Q: What does PET-MAD-S 1.6 (machine-learned potential) give for AuBa6Cd (I4/mmm, no. 139)?
A: The G_Hill is 5.74 GPa, the Hill-averaged Young's modulus is 15.07 GPa, the c11 is 17.19 GPa, the c12 is 14.58 GPa, the c13 is 8.97 GPa and the c33 is 21.66 GPa.

Task: estimate the MACE-MPA-0 (machine-learned potential) result for CrHf6Sn2 (P-62m, no. 189) (+1.2% (10-10) biaxial strain).
Answer: volume 21.1 Å³/atom

Task: estimate the HSE06 result for AgCa2Cl6Li (R3, no. 146).
Answer: E_f -2.02 eV atom⁻¹

Task: estimate the HSE06+D3 result for C4H6N6Se3 (C2/c, no. 15).
Answer: volume 12.9 Å³/atom